First-principles data

1. CsAs2F7 (C2/m, no. 12): r²SCAN volume 19 Å³ per atom